Q: What does HSE06 give for C on B's site next to C on B's site in BN [F-43m] (charge +1, spin 1/2, about Cs symmetry, nucleus: B with 4 N at 1.55 to 1.57 Å, 2.34 Å from the atom with the most spin) (remark: in a test radical the isotropic part was over 25% off the all-electron value)?
A: The principal ¹¹B hyperfine coupling constant of smallest magnitude is 19.8 MHz, the ¹¹B principal hyperfine component A2 (intermediate in magnitude) is 21.3 MHz, the ¹¹B hyperfine tensor eigenvalue of largest magnitude is 26.0 MHz and the core contribution to A_iso(¹¹B) is -1.06 MHz.